According to HSE06, missing O atom near the interface of a SiO₂ film on Si(001) (1.3 Å into the amorphous SiO2 from interface 1, total charge 0, reaction: Si-Si + HF → Si-F + H-Si) (remark: one path at one site in one model; not checked against measurements) has an initial-state energy relative to the isolated neutral site and gas-phase HF of 0.17 eV, a TS energy referenced to the separated reactants, neutral site and gas-phase HF of 1.70 eV and a ΔE_FS vs. neutral site + HF(g) of -1.27 eV.